First-principles data

With HSE06 + SOC, we obtain for Cu2InAlS4 [I-42m] an a-axis electrical conductivity per relaxation time σ/τ of the undoped material at 900 K of 0.00013 ×10¹⁸ per Ω m s and a ratio of c-axis electrical conductivity to relaxation time at 900 K without doping of 0.00010 ×10¹⁸ per Ω m s.

With r2SCAN + SOC, we obtain for Cu4TiSe4 [I-42m, #121] (remark: The undoped crystal's own electrons and holes change the coefficient by 10 μV/K or more up to 10¹⁸ per cm³ at 900 K, and the second set's often at heavier doping and lower temperature too. Those values hang on the gap, and on giving electrons and holes the same relaxation time. r2SCAN usually makes a gap too narrow. HSE06 gives these bands a gap of 2.05 eV) an intrinsic electrical conductivity divided by the relaxation time at 900 K of 0.0032 ×10¹⁸ per Ω m s.

With HSE06 + SOC, we obtain for CaWON2 [P1] an intrinsic electrical conductivity divided by the relaxation time at 900 K of 0.00044 ×10¹⁸ per Ω m s.

Calculations on CdS [R3m] with r2SCAN + SOC yield an a-axis electrical conductivity per relaxation time σ/τ of the undoped material at 900 K of 0.00028 ×10¹⁸ per Ω m s and a ratio of c-axis electrical conductivity to relaxation time at 900 K without doping of 0.00029 ×10¹⁸ per Ω m s.